When tetragonal ordered Si0.25Ge0.75O2 [P-4m2] is calculated with HSE06+D3(BJ) (remark: doubtful: it includes the strain energy of another functional's geometry), the energy of mixing ΔE_mix (reference states: SiO2 and GeO2, both in space group Fd-3m) is 7.690 meV/atom. When Si3GeO8 [P-4m2] is calculated with LDA (remark: doubtful: it includes the strain energy of another functional's geometry), the energy of mixing ΔE_mix (reference states: SiO2 and GeO2, both in space group Fd-3m) is 8.260 meV/atom. When tetragonal ordered Si0.5Ge0.5O2 [I-4m2] is calculated with MACE-MPA-0 (machine-learned potential), the energy of mixing ΔE_mix (reference states: SiO2 and GeO2, both in space group Fd-3m) is 2.544 meV/atom.